Simulation summary

When the (11-20) surface of RhCo [R-3m] (7.9 Å film) is calculated with PET-OMat-S (machine-learned potential), the surface energy γ is 2.26 J m-2.